Formula  Symmetry  Method  Result
ZnFe7N2  #139  PET-OMat-S (machine-learned potential)  elastic constant C44 37.67 GPa; Poisson's ratio (Hill average) 0.353; longitudinal speed of sound in a polycrystal 5.809 km/s; transverse speed of sound in a polycrystal 2.766 km/s; elastic Debye temperature 414.6 K
Sr3SeTe2  #164  PET-MAD-S 1.6 (machine-learned potential)  elastic constant C44 30.90 GPa; Poisson's ratio (Hill average) 0.240; longitudinal speed of sound in a polycrystal 3.865 km/s; transverse speed of sound in a polycrystal 2.260 km/s; elastic Debye temperature 227.8 K
YSc4AlN6  #164  DFT-PBEsol  elastic constant C44 143.6 GPa; Poisson's ratio (Hill average) 0.218; longitudinal speed of sound in a polycrystal 9.237 km/s; transverse speed of sound in a polycrystal 5.547 km/s; elastic Debye temperature 816.1 K
ReRhCoSi  #216  DFT-HSE06  elastic constant C44 90.89 GPa; largest spin moment on one atom 2.046 μB; Poisson's ratio (Hill average) 0.372; longitudinal speed of sound in a polycrystal 5.250 km/s; transverse speed of sound in a polycrystal 2.371 km/s; elastic Debye temperature 334.9 K
CuGeAsS  #160  PET-MAD-S 1.6 (machine-learned potential)  elastic constant C44 29.03 GPa; Poisson's ratio (Hill average) 0.286; longitudinal speed of sound in a polycrystal 4.799 km/s; transverse speed of sound in a polycrystal 2.629 km/s; elastic Debye temperature 320.3 K
Sc2AgGa3  #156  MACE-MPA-0 (machine-learned potential)  elastic constant C44 51.99 GPa; Poisson's ratio (Hill average) 0.246; longitudinal speed of sound in a polycrystal 4.683 km/s; transverse speed of sound in a polycrystal 2.717 km/s; elastic Debye temperature 338.8 K
TaRh2Al  P4/mmm  PET-MAD-S 1.6 (machine-learned potential)  elastic constant C44 93.23 GPa; Poisson's ratio (Hill average) 0.307; longitudinal speed of sound in a polycrystal 5.237 km/s; transverse speed of sound in a polycrystal 2.766 km/s; elastic Debye temperature 377.4 K
CsSr2SbO  #123  MACE-MPA-0 (machine-learned potential)  elastic constant C44 10.98 GPa; Poisson's ratio (Hill average) 0.273; longitudinal speed of sound in a polycrystal 3.590 km/s; transverse speed of sound in a polycrystal 2.007 km/s; elastic Debye temperature 213.2 K
LuHAt2  P63/mmc  PET-MAD-S 1.6+D3(BJ) (machine-learned potential)  elastic constant C44 10.12 GPa; Poisson's ratio (Hill average) 0.249
BaAu  R-3m  PET-OMat-S (machine-learned potential)  elastic constant C44 4.53 GPa; Poisson's ratio (Hill average) 0.375; longitudinal speed of sound in a polycrystal 2.148 km/s; transverse speed of sound in a polycrystal 0.960 km/s; elastic Debye temperature 93.16 K
Os4Al3Si  #123  PET-OMat-S (machine-learned potential)  elastic constant C44 122.9 GPa; Poisson's ratio (Hill average) 0.302; longitudinal speed of sound in a polycrystal 5.366 km/s; transverse speed of sound in a polycrystal 2.856 km/s; elastic Debye temperature 398.7 K
Fe2AlGe  P4/mmm  PET-OMat-S (machine-learned potential)  elastic constant C44 100.1 GPa; Poisson's ratio (Hill average) 0.279; longitudinal speed of sound in a polycrystal 6.308 km/s; transverse speed of sound in a polycrystal 3.493 km/s; elastic Debye temperature 509.8 K
Na2CaPbCl6  #146  PET-OMat-S (machine-learned potential)  elastic constant C44 11.40 GPa; Poisson's ratio (Hill average) 0.324; longitudinal speed of sound in a polycrystal 3.469 km/s; transverse speed of sound in a polycrystal 1.770 km/s; elastic Debye temperature 193.3 K
Ga2Al3PBi4  R3m  SevenNet-0 (machine-learned potential)  elastic constant C44 13.23 GPa; Poisson's ratio (Hill average) 0.353; longitudinal speed of sound in a polycrystal 3.149 km/s; transverse speed of sound in a polycrystal 1.502 km/s; elastic Debye temperature 161.2 K
BeHg3Te4  #115  DFT-PBEsol  elastic constant C44 23.60 GPa; Poisson's ratio (Hill average) 0.335; longitudinal speed of sound in a polycrystal 3.022 km/s; transverse speed of sound in a polycrystal 1.506 km/s; elastic Debye temperature 159.9 K
Ni3N  P-6m2  PET-OMat-S (machine-learned potential)  elastic constant C44 78.39 GPa; Poisson's ratio (Hill average) 0.315; longitudinal speed of sound in a polycrystal 6.387 km/s; transverse speed of sound in a polycrystal 3.319 km/s; elastic Debye temperature 518.4 K